DFT results

| Compound | Space group | System | Theory | Remark | Surface energy [J/m2] |
|---|---|---|---|---|---|
| Ta2VMo3 | P4/mmm | (110) surface, 8.9 Å film | HISS+SOC | doubtful: it includes the strain energy of another functional's geometry | 3.05 |
| Ti3CrN4 | #166 | (11-20) facet, 7.4 Å thick film | DFT (PBEsol) | doubtful | 2.80 |